Zn8O2(BO3)3(OH)3 (R32): calculated and measured properties

Density: calculated: r²SCANh 3.89 g/cm³; r2SCAN 3.87 g/cm³ | expt.: 3.956 g/cm³ (X-ray density, X-ray diffraction)